Compound	Symmetry	Case	Functional	Result
BaZnSe2	P42/m	-	PET-OMat-S (machine-learned potential)	Hill shear modulus 11.21 GPa; isotropic Young's modulus in the Voigt–Reuss–Hill (VRH) scheme 28.98 GPa; single-crystal elastic constant C11 36.88 GPa; single-crystal elastic constant C12 11.39 GPa; single-crystal elastic constant C13 17.65 GPa; single-crystal elastic constant C33 45.50 GPa
magnesium sulfide	P42/mnm	(101) facet, 10.5 Å thick layer	DFT (LDA)	ionization energy 6.33 eV